Computed values

| compound | system | method | remark | E$_{vac}$ − E$_{CBM}$ [eV] |
|---|---|---|---|---|
| Sb2SSeTe | 2D form, bilayer, parallel stacking, Te over Se | PBE+D3(BJ) | doubtful | 5.51 |
| indium monosulfide (InS) | two-dimensional crystal | r²SCAN+D3(BJ) | - | 4.41 |
| ordered AlSe$_{0.5}$S$_{0.5}$ | two-dimensional crystal, bilayer, parallel stacking, Se over Al | PBE+D3(BJ) | doubtful | 4.09 |
| InGaSe2 | sheet, two layers, turned 180°, Se over Se | PBE+D3(BJ) | doubtful | 4.58 |
| WSSe | two-dimensional crystal, bilayer, parallel stacking, Se over W | PBE+D3(BJ) | doubtful | 4.73 |
| gallium(II) sulfide (GaS) | two-dimensional crystal, bilayer, 180° twist, S above a hollow site | LDA | - | 4.23 |
| ordered GaTe$_{0.5}$Se$_{0.5}$ | two-dimensional crystal, bilayer, 180° twist, Te above a hollow site | HSE06 | doubtful | 4.21 |
| molybdenum ditelluride (MoTe$_{2}$) | two-dimensional crystal, parallel bilayer, Te-on-Te stacking | r²SCAN | - | 3.80 |
| ordered In$_{0.5}$Ga$_{0.5}$S | two-dimensional crystal | HSE06@PBE | doubtful | 3.89 |
| tungsten disulfide (WS$_{2}$) | two-dimensional crystal, bilayer, one layer rotated by 180°, S directly above W | r²SCAN | - | 3.95 |
| indium monoselenide (InSe) | two-dimensional crystal, bilayer, one layer rotated by 180°, Se directly above In | PBE+D3(BJ) | - | 4.60 |
| PtS2 | sheet, two layers, turned 180°, S over S | PBE+D3(BJ) | - | 4.65 |
| BiSbSe$_{2}$Te | two-dimensional crystal, bilayer, parallel stacking, Se over Te | LDA | - | 4.91 |
| GaInSeTe | two-dimensional crystal, bilayer, one layer rotated by 180°, Se directly above In | PBE+D3(BJ) | doubtful | 4.57 |
| platinum diselenide (PtSe$_{2}$) | two-dimensional crystal, 2L, θ = 180°, Se aligned over a deeper Se atom | PBE+D3(BJ) | doubtful | 4.45 |
| tin diselenide (SnSe$_{2}$) | two-dimensional crystal | HSE06@PBE | - | 5.00 |